{"compound": "a free-standing (011) film of 8 cation layers cut from polar orthorhombic (Pca21) Hf0.5Zr0.5O2", "system": "polar axis c, Hf and Zr in alternate planes, with 3 HCl taken up on each face per 37 Å² cell", "method": "r²SCAN+rVV10", "remark": "not checked against measurements; it may have no barrier to the lower form; only metastable", "mean bond length of Cl bound to 3 cations (at the polarization's negative face) [Å]": 2.78, "mean Bader charge of Cl bound to 3 cations (at the polarization's negative face) [e]": -0.69}